DFT results

InGaZnO4 [P2/m], Cr on Ga's site, Ga and Zn ordered in rows, charge 0, spin 3/2, about Cs symmetry, nucleus: Zn with 4 O at 1.98 to 2.01 Å, 3.35 Å from the atom with the most spin, mean of 2 alike | r²SCAN on HSE06 geometries (remark: the isotropic part lacks core polarization) | isotropic hyperfine coupling constant of ⁶⁷Zn 3.92 MHz | ⁶⁷Zn anisotropic hyperfine constant b (A∥ = a + 2b) 0.21 MHz
gaseous ZnMe2, name: dimethylzinc | binary-encounter-Bethe (BEB) theory on Hartree-Fock orbitals with an ωB97M-V threshold (remark: not checked against measurements) | electron-impact TICS at 10 eV 0.0751 Å² | electron-impact TICS at 12 eV 0.417 Å² | electron-impact TICS at 15 eV 1.30 Å² | electron-impact TICS at 20 eV 3.35 Å² | electron-impact TICS at 30 eV 6.19 Å² | electron-impact TICS at 50 eV 8.53 Å²
diffusion of the interstitial O along the Σ3 (112)[1-10] symmetric tilt grain boundary in CsCl-type RhAl | PBEsol (remark: not checked against measurements) | ΔE_m ([11̄0]) 1.25 eV | ΔE_m ([111̄]) 1.67 eV | lowest-direction migration energy relative to bulk 0.99 eV | migration barrier in the easiest direction minus the bulk's, plus the segregation energy -0.70 eV
SiH₃CH₂CHCH₂ on Ni/Si-terminated NiSi(111) | rev-vdW-DF2 (remark: some starts fell apart, so it may be short-lived) | shortest interfacial C–Si bond, adsorbate C to surface Si 1.94 Å | adsorbate C–C bond length 1.54 Å | C–Si bond length in the adsorbate 1.90 Å | longest Si-H bond length in the adsorbate 1.50 Å
Si on Hf's site in a stack of orthorhombic Hf0.5Zr0.5O2 between W(001) electrodes, 1.0 Å from the electrode's outer plane at interface 1, at a site bonded to 6 O, 7.5×10¹³ per cm² | LAK (remark: one site in one model; the defect moves or rebonds away from this site) | ΔN_Bader of the electrode due to the defect (positive for electrons gained) -2.22 | Bader charge of the Si atom -0.88 e
amorphous In-Zn-O with In:Zn = 2:1, O atom (bonded to 4 In; 2.60 Å from the defect) at an O vacancy holding one H (charge +1; as H on metal; the missing O was bonded to 3 In and 1 Zn; nearest metals Zn at 2.2 Å, In at 2.2 Å, In at 2.3 Å, In at 2.3 Å and Zn at 3.4 Å) | r2SCAN (remark: such values missed their lab check; a learned potential made the glass) | C_Q(¹⁷O) 3.41 MHz | EFG asymmetry parameter η 0.52
the aqueous cleavage of the Sn-O bond of Sn(OH)3-OSn(OH)3 (a cluster model of SnO2) by NH2OH (by its O), 3 further explicit waters, etchant at 1 mol/L, an alternative to the lowest path found, a path on which the metal first binds the new group | LC-ωPBE-D3(BJ)/SMD//B3LYP-D4 (remark: this method missed its lab check; the metal has fewer neighbors than in many solids, so may react far more easily than its film; the metal may hold too few waters; ωB97M-V's barriers on metals are below measured ones; forms with a further bridge, which can be much lower, were left out) | Gibbs free energy barrier at 25 °C (largest rise from the reactants or any preceding minimum) 65.3 kJ mol⁻¹
single Au atom on defective monolayer h-BN (free-standing, single B vacancy), at the top of the penetration barrier | r²SCAN+rVV10 | atom-to-midplane distance of the sheet 0.72 Å | Q_B(Au) 0.81 e | Au magnetic moment (Hirshfeld) 0.00 Bohr magnetons | M_tot 0 Bohr magnetons | shortest gold–nitrogen distance 1.93 Å | E_def of the sheet 1.31 eV